First-principles data

[DFT-r2SCAN] ZnSc2Ga2O7 (P63mc): ρ_calc = 5.05 g/cc, energy above the lowest-energy combination of other phases = 42 meV per atom, atomization energy per atom = 5.66 eV/atom
[r2SCAN+rVV10] ZnGa2GeP4 (No. 82): ρ_calc = 4.19 g/cc, atomization energy per atom = 3.64 eV/atom